1. film of ZnGeO3(0001) on Ge2Sb2Te5(0001): r2SCAN+rVV10 with HSE06 band edges VBO (ZnGeO3 relative to Ge2Sb2Te5) -2.17 eV, CBO (ZnGeO3 relative to Ge2Sb2Te5) 1.96 eV
2. film of hexagonal GaN(11-20) on BiO2(100): r2SCAN+rVV10 with HSE06 band edges VBO (GaN relative to BiO2) 1.29 eV, CBO (GaN relative to BiO2) 2.18 eV
3. film of AlGaAs2(100) [zincblende (110)] on Sr2Ta2O7(010): r2SCAN+rVV10 with HSE06 band edges VBO (AlGaAs2 relative to Sr2Ta2O7) 4.02 eV, CBO (AlGaAs2 relative to Sr2Ta2O7) 1.41 eV
4. film of Ca3BiN(110) on trigonal SiO2(01-11): r2SCAN+rVV10 with HSE06 band edges VBO (Ca3BiN relative to SiO2) 5.44 eV, CBO (Ca3BiN relative to SiO2) -1.72 eV
5. film of MgSc2S4(110) on Si3Ge(112) [diamond structure (110)]: r2SCAN+rVV10 with HSE06 band edges VBO (MgSc2S4 relative to Si3Ge) -2.10 eV, CBO (MgSc2S4 relative to Si3Ge) -0.316 eV
6. film of ZnSnF6(01-12) on Ge2ON2(110): r2SCAN+rVV10 with HSE06 band edges VBO (ZnSnF6 relative to Ge2ON2) -2.37 eV, CBO (ZnSnF6 relative to Ge2ON2) -0.504 eV
7. film of CdTe(100) on BaSnO3(100): r2SCAN+rVV10 with HSE06 band edges VBO (CdTe relative to BaSnO3) 2.27 eV, CBO (CdTe relative to BaSnO3) 0.981 eV
8. film of CsICl2(01-12) on Cu2HgSiTe4(103): r2SCAN+rVV10 with HSE06 band edges VBO (CsICl2 relative to Cu2HgSiTe4) -1.68 eV, CBO (CsICl2 relative to Cu2HgSiTe4) 0.828 eV
9. film of CuBr(110) on TiCoSb(110): r2SCAN+rVV10 with HSE06 band edges VBO (CuBr relative to TiCoSb) -0.867 eV, CBO (CuBr relative to TiCoSb) -0.0802 eV
10. film of CrSBr(001) on AlInAs2(112) [zincblende (110)]: r2SCAN+rVV10 with HSE06 band edges VBO (CrSBr relative to AlInAs2) -1.27 eV, CBO (CrSBr relative to AlInAs2) -0.932 eV
11. film of Ba2PbO4(001) on BaZrO3(100): r2SCAN+rVV10 with HSE06 band edges VBO (Ba2PbO4 relative to BaZrO3) 0.153 eV, CBO (Ba2PbO4 relative to BaZrO3) -2.12 eV
12. Fm-3m MgS(100) on R-3m RbLuS2(10-14): r2SCAN+rVV10 with HSE06 band edges VBO (MgS relative to RbLuS2) -0.376 eV, CBO (MgS relative to RbLuS2) 0.225 eV
13. film of ZnGeAs2(110) on tetragonal BaTiO3(110): r2SCAN+rVV10 with HSE06 band edges VBO (ZnGeAs2 relative to BaTiO3) 3.39 eV, CBO (ZnGeAs2 relative to BaTiO3) 1.13 eV
14. film of ZnSe(110) on CsAgO(110): r2SCAN+rVV10 with HSE06 band edges VBO (ZnSe relative to CsAgO) -0.975 eV, CBO (ZnSe relative to CsAgO) -1.37 eV
15. film of Ca2V2O7(100) on BaS3(001): r2SCAN+rVV10 with HSE06 band edges VBO (Ca2V2O7 relative to BaS3) -3.54 eV, CBO (Ca2V2O7 relative to BaS3) -1.48 eV
16. P-421m AgYTe2(100) on P21/c ZrO2(111): r2SCAN+rVV10 with HSE06 band edges VBO (AgYTe2 relative to ZrO2) 3.37 eV, CBO (AgYTe2 relative to ZrO2) -0.394 eV
17. film of YCrO3(110) on rhombohedral Al2O3(01-12): r2SCAN+rVV10 with HSE06 band edges VBO (YCrO3 relative to Al2O3) 0.865 eV, CBO (YCrO3 relative to Al2O3) -2.90 eV
18. film of KMgH3(110) on Si(110): r2SCAN+rVV10 with HSE06 band edges VBO (KMgH3 relative to Si) -2.60 eV, CBO (KMgH3 relative to Si) -0.0988 eV
19. film of CaMg2N2(10-11) on CuInS2(101): r2SCAN+rVV10 with HSE06 band edges VBO (CaMg2N2 relative to CuInS2) 0.817 eV, CBO (CaMg2N2 relative to CuInS2) 2.93 eV
20. P-3m1 ZrSe2(0001) on P63/mmc MoSe2(0001): r2SCAN+rVV10 with HSE06 band edges VBO (ZrSe2 relative to MoSe2) -0.420 eV, CBO (ZrSe2 relative to MoSe2) -0.976 eV
21. film of Si2N2O(010) on BaSnO3(100): r2SCAN+rVV10 with HSE06 band edges VBO (Si2N2O relative to BaSnO3) 0.822 eV, CBO (Si2N2O relative to BaSnO3) 4.89 eV
22. film of OsP2(001) on Ta3N5(001): r2SCAN+rVV10 with HSE06 band edges VBO (OsP2 relative to Ta3N5) 1.44 eV, CBO (OsP2 relative to Ta3N5) 0.581 eV
23. Pnma YAlO3(100) on P2/c InNbO4(110): r2SCAN+rVV10 with HSE06 band edges VBO (YAlO3 relative to InNbO4) 0.00494 eV, CBO (YAlO3 relative to InNbO4) 2.49 eV
24. R-3m GaGeTe(0001) on P-3m1 CaZn2P2(0001): r2SCAN+rVV10 with HSE06 band edges VBO (GaGeTe relative to CaZn2P2) -0.551 eV, CBO (GaGeTe relative to CaZn2P2) -1.24 eV
25. film of TiO2(110) [P4_2/mnm] on Li2Se(110): r2SCAN+rVV10 with HSE06 band edges VBO (TiO2 relative to Li2Se) -2.42 eV, CBO (TiO2 relative to Li2Se) -2.72 eV
26. film of Sn2S3(001) on hexagonal Si3N4(10-10): r2SCAN+rVV10 with HSE06 band edges VBO (Sn2S3 relative to Si3N4) 1.55 eV, CBO (Sn2S3 relative to Si3N4) -3.02 eV
27. film of YScO3(001) on CaCN2(11-20): r2SCAN+rVV10 with HSE06 band edges VBO (YScO3 relative to CaCN2) -0.479 eV, CBO (YScO3 relative to CaCN2) 0.970 eV
28. film of CsPbCl3(110) on GaAs(110): r2SCAN+rVV10 with HSE06 band edges VBO (CsPbCl3 relative to GaAs) -0.860 eV, CBO (CsPbCl3 relative to GaAs) -0.613 eV
29. film of cubic ZnS(100) on MgSe(100): r2SCAN+rVV10 with HSE06 band edges VBO (ZnS relative to MgSe) -0.184 eV, CBO (ZnS relative to MgSe) 0.683 eV
30. film of InI(001) on CdAs2(100): r2SCAN+rVV10 with HSE06 band edges VBO (InI relative to CdAs2) 0.0121 eV, CBO (InI relative to CdAs2) 0.519 eV
31. film of SrCO3(100) on Ca2Ge(100): r2SCAN+rVV10 with HSE06 band edges VBO (SrCO3 relative to Ca2Ge) -5.41 eV, CBO (SrCO3 relative to Ca2Ge) 0.301 eV
32. film of InP(110) on Gd3Ga5O12(110): r2SCAN+rVV10 with HSE06 band edges (remark: 4f levels left out) VBO (InP relative to Gd3Ga5O12) 2.22 eV, CBO (InP relative to Gd3Ga5O12) -1.59 eV